Simulation summary

Calculations on an O atom (bonded to 3 Ga; 3.57 Å from the defect) at an O vacancy (charge +2; the missing O was bonded to 3 Ga; nearest metals Ga at 1.9 Å, Ga at 2.2 Å, Ga at 2.9 Å, Ga at 3.0 Å and Ga at 3.2 Å) in Ga2O3 in the amorphous state with LAK on r²SCAN geometries (remark: such values missed their lab check; a learned potential made the glass; includes a lasting rearrangement of the glass) yield a ¹⁷O quadrupolar coupling constant C_Q of -3.86 MHz. With transition-state theory on HSE06-D3(BJ)//r²SCAN+rVV10, we obtain for the reaction CoCp(CO)2 → Co(C5H5)(CO)* + CO (neutral ligand's displacement) on β-Si3N4(0001) with 6.0 NH2 and 6.0 NH per nm² (1.50 nm² cell) (remark: not checked against measurements; a spin crossing wasn't calculated; its electronic state is in doubt) a log10 of the reaction rate per free site in s⁻¹ from the gas at 1 Torr and 100 °C of -9.4, a log10 of the reaction rate per free site in s⁻¹ from the gas at 1 Torr and 200 °C of -7.3, a log10 of the reaction rate per free site in s⁻¹ from the gas at 1 Torr and 300 °C of -5.9, a log10 of the reaction rate per free site in s⁻¹ from the gas at 1 Torr and 400 °C of -4.9, a log k (base 10, s⁻¹) referenced to the adsorbed state, T = 100 °C of -4.1 and a log k (base 10, s⁻¹) referenced to the adsorbed state, T = 200 °C of -0.5. Calculations on the S_O–Ga_Si complex in α-quartz silica [No. 154] (charge +2, spin 1/2, about C1 symmetry, nucleus: O with 2 Si at 1.60 to 1.64 Å, 2.99 Å from the atom with the most spin) with HSE06 yield an atomic p spin population ρp (PAW sphere) of 0.008 electrons. With r²SCAN+rVV10//rev-vdW-DF2, we obtain for the decomposition of surface-bound HCOOH to surface-bound CHOH and O on Ru(0001) with 2.9 coadsorbed PF3 per nm² (lateral cell area: 1.02 nm²) (remark: not checked against measurements; an adsorbed state may be short-lived) a reaction energy for separately adsorbed reactants and products of -0.57 eV. With r²SCAN+rVV10//rev-vdW-DF2, we obtain for the reaction Sc(Me-amd)Cp2* → Sc(CH3NC(CH3)NCH2)Cp2* + H* on Al/Sc-terminated Al3Sc(111) precovered with 2.0 (Cp) per nm² (2.03 nm² cell, Me-amd: N,N'-dimethylacetamidinate) (remark: the same calculation in rev-vdW-DF2 missed its lab check on clean surfaces' barriers) an activation barrier relative to the adsorbed reactant of 1.22 eV and a ΔEa,app (covered − clean), with gas-phase reference states of 0.13 eV. With optB88-vdW//rev-vdW-DF2, we obtain for the bond scission of adsorbed CH3CH2OH that gives CH2CH2OH* and H* on platinum (111) (remark: not checked against measurements) a reaction energy for separately adsorbed reactants and products of -0.01 eV. Calculations on an O atom (in C2H5O; bonded to C, and to Ti of the surface; accepting an H bond from O) of the adsorbed product of the step OH* + EtOH → OEt* + H2O on hydroxylated (001) surface of anatase TiO2 with 4.7 terminal OH groups per nm² (surface concentration Γ = 0.78 nm⁻²) with r²SCAN ΔSCF on r²SCAN+rVV10 geometries (remark: the real surface's full reconstruction is left out; the product may have lower forms) yield an EB(O 1s) (adsorbate-free surface E_vac = 0, calibrated to one experimental line) of 536.80 eV, a binding energy offset of the oxygen 1s photoemission peak from the substrate's own peak of 1.14 eV, an O 1s core-level shift excluding final-state screening, relative to the same line of the substrate of 0.29 eV and a final-state (screening) contribution to the O 1s binding energy shift from the substrate line of 0.85 eV. Calculations on the F_O–C_O complex in sapphire (aluminum oxide) (charge +1, spin 1, about C1 symmetry, nucleus: O with 4 Al at 1.86 to 2.09 Å, 2.56 Å from the atom with the most spin) with DD-PBE0 on HSE06 geometries (remark: the ground state is unsure) yield an a_iso(¹⁷O) of -19.5 MHz, an electron–nuclear dipolar coupling constant T for ¹⁷O (A∥ = A_iso + 2T) of -5.71 MHz, an electric quadrupole interaction constant eQV_zz/h of O-17 of 2.62 MHz and a local spin population from Voronoi analysis of 0.068 electrons. Calculations on Rh(MeCp)(chd) adsorbed on Rh(100) (chd: 1,3-cyclohexadiene) with optB88-vdW//rev-vdW-DF2 (remark: the same calculation in rev-vdW-DF2 missed its lab check; an adsorbed state has a lower form, perhaps behind a barrier) yield an adsorption energy ΔE_ads (exothermic negative) of -1.73 eV and an E_form (ref. Rh(s), CH4(g), H2(g)) of 11.36 eV. Calculations on Mo in bcc W at the Σ = 3 symmetric tilt boundary, GB plane (111), rotation axis [1-10] (Γ = 1/0.70 atoms/nm²) with r2SCAN (remark: this method missed its lab check) yield a segregation energy at the most stable site, relative to a substitutional site in bulk W (negative = favorable segregation) of -0.13 eV. Calculations on an O atom (bonded to 1 Ga and 3 Zn; 3.41 Å from the defect) at interstitial H (charge -1; as a hydroxyl; nearest metals Zn at 2.5 Å, Ga at 2.5 Å, Zn at 2.6 Å, Ga at 2.7 Å and Zn at 2.8 Å) in amorphous phase of In-Ga-Zn-O with 1:1:2 cation stoichiometry with r2SCAN (remark: not checked against measurements; a learned potential made the glass; metals trap two of the electrons, and in HSE06 such forms are almost never as stable as charge +1; includes a lasting rearrangement of the glass; without the cell's charged background, about 0.2 eV higher per unit of positive charge; with the core hole its sign may differ) yield an initial-state ΔBE(O 1s) vs. the O mean in the defect-free film of -0.30 eV and an initial-state oxygen 1s core-electron binding energy minus that of the same atom without the defect of -0.45 eV. Calculations on an O atom (bonded to 2 Al at 1.82 to 1.83 Å and 1 Ga at 1.95 Å; 2.5 Å from the defect's centre; 1.0 Å into the amorphous Al2O3 from the interface at the Ga face (0001) of Al0.25Ga0.75N) at an O vacancy (charge +1; spin moment 1 μB; 3.0 Å into the amorphous Al2O3 from the interface at the Ga face (0001) of Al0.25Ga0.75N) in a stack of Al2O3-on-Al0.25Ga0.75N heterostructure with (0001) substrate orientation with PBEsol ΔSCF on HSE06 geometries (remark: atoms' shifts narrowly missed their lab check; one small model of the interface; the glass has partly ordered; the mean of any spin-split line) yield a XPS binding-energy shift of O 1s from the same atom's defect-free value of 0.50 eV. Calculations on a surface C atom (bonded to 3 C, and to C of the adsorbate; 0.1 Å above the adsorbate-free surface's top heavy atom; one of 2 alike) beside reacted acetylacetone (enol) (split into C5H7O2 (on C) and H (on C)) on bare diamond(100), with symmetric dimers (2×1) (coverage 0.99 per nm²) with r²SCAN on r²SCAN+rVV10 geometries (remark: other products may be lower) yield a Bader atomic charge q(C) in the electronic ground state of 0.00 e, a Q_Bader of C (final state, incl. core-hole charge) of -0.97 e and a difference between the highest and lowest initial-state C 1s shifts of like atoms of 0.19 eV. With PBEsol on HSE06 geometries, we obtain for the N_O–F_O complex in ferroelectric orthorhombic hafnia (charge +1, spin 1/2, on the O site with 3 Hf at a mean 2.10 Å and the O site with 3 Hf at a mean 2.10 Å, about C1 symmetry, nucleus: F with 3 Hf at 2.13 to 2.34 Å, part of the defect, 2.86 Å from the atom with the most spin) (remark: the electron may be partly the host's own; in a test radical the isotropic part was over 25% off the all-electron value) an isotropic ¹⁹F hyperfine coupling constant of -7.34 MHz and a ¹⁹F dipolar hyperfine coupling T (A∥ = A_iso + 2T) of 1.68 MHz. With r²SCAN+rVV10, we obtain for the band of the bend of SiH bonded to three Ir (the higher in wavenumber of 2 such; one mode per cell) at the reacting site after the step SiH2Cl* → SiH2* + Cl* (earlier: SiH2Cl2 dissociates at its bond to Cl) on clean Ir(111) surface (A_cell = 1.0 nm²) (remark: such values missed their lab check in r2SCAN+rVV10; one H had left the Si atom beforehand, which the equation doesn't show; the product may have lower forms) a harmonic normal-mode frequency of 600 1/cm. Calculations on the reaction Zr(CH3O)(MeCp)2(CH2)* → Zr(CH3O)(MeCp)2* + CH2* on Si-terminated ZrSi2(021) (axes c < a < b) with harmonic transition-state theory on optB88-vdW//rev-vdW-DF2 (remark: the same calculation in rev-vdW-DF2 missed its lab check on barriers) yield a log10(kf/s⁻¹) at 200 °C of 5.2, a log10(kf/s⁻¹) at 300 °C of 6.5, a log10(kf/s⁻¹) at 400 °C of 7.4 and a base-10 logarithm of the per-site reverse rate constant in s⁻¹ at 300 °C and unit coverages of 7.9. Calculations on an isolated Re adatom on F-passivated Si(111) with one F per top-layer Si atom with r²SCAN+rVV10 (remark: this method missed its lab check on metal adatoms; the adatom is metastable, as it's lower once it enters or rearranges the surface; an idealized termination) yield an adatom binding energy relative to the free atom (negative = bound) of -3.805 eV. Calculations on the Mo_In–Al_In complex in c-indium(III) oxide (defect charge +3, sites: In (6 × O at 2.18 Å) and In (6 × O at 2.13–2.23 Å)) with r2SCAN yield a Bader charge on a single O atom at 3.9 Å from the defect centre of -1.26 e, a Bader charge on a single In atom at 4.0 Å from the defect centre of 1.93 e, a Bader charge on a single In atom at 4.4 Å from the defect centre of 1.93 e and a Bader charge on a single In atom at 4.6 Å from the defect centre of 1.93 e. Calculations on the C vacancy in 3C-silicon carbide (q = +2) with PBEsol (partly with r²SCAN force constants) + T-matrix (remark: not checked against measurements; the defect's scattering is probably a little low; a charged defect's resonance can depend on the cell's size; from a small supercell, whose images affect the defect strongly; a lower structure may have been missed; this charge state may not be the stable one) yield a lowest-lying phonon scattering resonance frequency, phase-shift derived, sharp or broad of 5.6 THz. Calculations on Al on Ge's site next to interstitial H in alpha-quartz GeO2 [P3121] (charge +1, spin 1/2, about C1 symmetry, nucleus: Al with 4 O at 1.69 to 1.82 Å, part of the defect, 1.82 Å from the atom with the most spin) with PBEsol on HSE06 geometries (remark: HSE06, which gave the structure, may spread the hole too far) yield a ²⁷Al quadrupolar coupling constant of -13.8 MHz and a local spin population from Voronoi analysis of -0.010 electrons. Calculations on the reaction Si-H + HCl → Si-Cl + H2 of one molecule with one Si-H bond in Si-rich hydrogenated amorphous silicon nitride (a-SiN:H, 13 at.% H, Si52N56H16 supercell) (at one 1.5 Å bond picked for a low transition state and for a low product, with the attacked Si bonded to 1 H, 2 N and 1 Si, and the leaving H to 1 Si) with PBE0-D3(BJ) on r²SCAN+rVV10 geometries (remark: not checked against measurements; the glass is a bond-switching model) yield a pre-reaction complex (PRC) formation energy from the free gas molecule and the empty glass host of -0.41 eV. Calculations on an O atom (bonded to 1 Ga and 3 Zn; to 1 Ga and 2 Zn without the defect; 3.43 Å from the defect) at interstitial H (charge -1; as H on metal; nearest metals Ga at 1.6 Å, Zn at 2.1 Å, Ga at 2.3 Å, Ga at 2.9 Å and Ga at 3.1 Å) in amorphous ternary oxide containing gallium and zinc in a mole ratio of 2 to 1 with r2SCAN (remark: such values missed their lab check; a learned potential made the glass; usually not the lowest form at this charge; includes a lasting rearrangement of the glass; the sign means little, as η is near 1) yield a ¹⁷O quadrupolar coupling constant C_Q of 3.32 MHz and an electric-field-gradient (EFG) asymmetry η of 0.92. Calculations on a surface Cu atom (bonded to 9 Cu, and to C of the adsorbate; 0.1 Å above the adsorbate-free surface's top heavy atom) beside reacted LaCp3 (split into C10H10La (on Cu) and C5H5 (on Cu)) on clean Cu(111) surface (surface concentration Γ = 1.14 nm⁻²) with RPBE ΔSCF on r²SCAN+rVV10 geometries (remark: its lab check passed, but had no case like this; other products may be lower) yield an EB(Cu 2p3/2) (EF = 0, calibrated to one experimental line) of 932.75 eV and a binding energy offset of the copper 2p3/2 photoemission peak from the substrate's own peak of -0.06 eV. Calculations on an In atom (neighbours O at 2.07, 2.09, 2.10, 2.18, 2.20 and 2.55 Å; nearest metal In at 3.01 Å; 2.95 Å from the defect) at interstitial H (charge +1; as a hydroxyl; nearest metals In at 2.4 Å, Zn at 2.6 Å, In at 2.6 Å, In at 2.9 Å and Ga at 3.0 Å) in amorphous phase of In-Ga-Zn-O with 3:1:1 cation stoichiometry with r²SCAN ΔSCF (remark: not checked against measurements; a learned potential made the glass; without the cell's charged background, about 0.2 eV higher per unit of positive charge) yield an In 3d binding energy relative to the average for indium in the defect-free film of -0.13 eV. With HSE06, we obtain for the N_O–F_O complex in monoclinic zirconium dioxide (charge +1, spin 1/2, on the O site with 3 Zr at a mean 2.09 Å and the O site with 3 Zr at a mean 2.09 Å, about C1 symmetry, nucleus: O with 3 Zr at 2.04 to 2.18 Å, 2.73 Å from the atom with the most spin) (remark: this charge is never the stable one) an a_iso(¹⁷O) of -14.3 MHz, an electron–nuclear dipolar coupling constant T for ¹⁷O (A∥ = A_iso + 2T) of -6.31 MHz, a local spin population from Voronoi analysis of 0.037 electrons, a local s-channel spin population (PAW-sphere projection) of 0.002 electrons and an atomic p spin population ρp (PAW sphere) of 0.031 electrons. Calculations on a Ga atom (neighbours O at 1.78, 1.80 and 1.81 Å; nearest metal Zn at 2.87 Å; 1.88 Å from the defect) at an O vacancy (charge +2; the missing O was bonded to 2 Ga and 1 Zn; nearest metals Ga at 1.9 Å, Zn at 2.2 Å, Zn at 3.3 Å, Zn at 3.5 Å and Zn at 3.5 Å) in amorphous Ga-Zn oxide (Ga:Zn = 1:5) with r2SCAN (remark: such values missed their lab check; a learned potential made the glass; includes a lasting rearrangement of the glass) yield a ⁷¹Ga C_Q of 60.7 MHz and an electric-field-gradient (EFG) asymmetry η of 0.13. With r²SCAN+rVV10//rev-vdW-DF2, we obtain for the reaction 2 ScSi(s) + Si2Cl6(g) → 2 ScCl3(s) + 4 Si(s) (remark: not checked against measurements) a ΔE_elec of reaction of -6.19 eV, a thermodynamic driving force as ΔG of reaction at 200 °C, each gas at 1 bar of -5.13 eV, a thermodynamic driving force as ΔG of reaction at 300 °C, each gas at 1 bar of -4.92 eV and a thermodynamic driving force as ΔG of reaction at 400 °C, each gas at 1 bar of -4.73 eV. With r2SCAN, we obtain for an In atom (with a share of the trapped electrons; neighbours O at 2.09, 2.19, 2.23 and 2.26 Å; nearest metal Zn at 2.94 Å; 1.9 Å from the defect) at an O vacancy (charge 0; the missing O was bonded to 1 In and 2 Zn; nearest metals Zn at 1.6 Å, Zn at 1.6 Å, In at 1.9 Å, Zn at 3.3 Å and Zn at 3.4 Å) in amorphous ternary oxide containing indium and zinc in a mole ratio of 1 to 2 (remark: such values missed their lab check, which had only other elements; a learned potential made the glass) a ¹¹⁵In NMR quadrupolar coupling parameter C_Q of 323 MHz and an electric-field-gradient (EFG) asymmetry η of 0.20. With r²SCAN molecular dynamics, we obtain for one impact of a neutral 25 eV Ne atom on clean Mo(110) surface (normal impact on a slab at 0 K, aimed 0.1 Å away from the topmost Mo, with a top Mo atom 0.10 Å off the incident axis and another Mo, 2.1 Å deep, 1.47 Å off it) (remark: one trajectory, not a mean) a final kinetic energy of the scattered Ne atom of 12.19 eV, a fraction of incident energy retained by the reflected Ne of 48.8 %, a final polar angle of the scattered Ne atom relative to the surface normal of 10 degrees and a deflection angle of the reflected Ne from its incoming direction of 170 degrees. With PBEsol on HSE06 geometries, we obtain for an O vacancy with added H (charge +3; 2.6 Å into the amorphous Al2O3 from the interface; nearest its centre are H at 0.0 Å, O at 1.0 Å and O at 1.7 Å) in a stack of amorphous Al2O3 on amorphous InGaZn4O7 (remark: atoms' shifts narrowly missed their lab check; one small model of the interface; includes a wider rearrangement of the stack; atoms move off their sites; the passivant doesn't stay bonded at the defect) a defect-induced initial-state O 1s CLS of a single atom at 2.8 Å from the centre of the defect of 0.53 eV, a defect-induced Al 2p XPS binding energy shift in the initial-state approximation for the one atom of the lower-valued of 2 types located 2.8 Å from the center of the defect of 0.43 eV, a defect-induced ΔEB(Al 2p) (initial state, one atom 2.8 Å from the defect center, higher of 2 distinct values there) of 0.53 eV, a mean defect-induced chemical shift of the oxygen 1s binding energy (initial state, 2 atoms at 3.0 Å from the defect centre) of 0.51 eV, a defect-induced initial-state Al 2p CLS of a single atom at 3.1 Å from the centre of the defect of 0.91 eV and a defect-induced O 1s XPS binding energy shift in the initial-state approximation for the one atom of the lower-valued of 2 types located 3.1 Å from the center of the defect of 0.76 eV. Calculations on an O atom (bonded to 3 Ga; 2.89 Å from the defect) at an O vacancy (charge +2; the missing O was bonded to 3 Ga; nearest metals Ga at 2.1 Å, Ga at 2.4 Å, Ga at 2.5 Å, In at 3.2 Å and Ga at 3.3 Å) in amorphous ternary oxide containing indium and gallium in a mole ratio of 1 to 2 with r2SCAN (remark: such values missed their lab check; a learned potential made the glass) yield a ¹⁷O quadrupolar coupling constant C_Q of 6.12 MHz and an electric-field-gradient (EFG) asymmetry η of 0.17. Calculations on a Ga atom (bonded to 1 H at 1.83 Å and 4 N at 1.97 to 2.02 Å; bonded to the added H; 3.5 Å into the GaN from the interface at the Ga face (0001) of GaN) at interstitial H (charge -1; 2.9 Å into the GaN from the interface at the Ga face (0001) of GaN) in a stack of pseudomorphic Al0.25Ga0.75N on GaN(0001) with HSE06 ΔSCF (remark: atoms' shifts narrowly missed their lab check; one small model of the interface; the alloy is an ordered stand-in) yield a Ga 2p CLS vs. the mean BE in the defect-free GaN interior of -0.68 eV.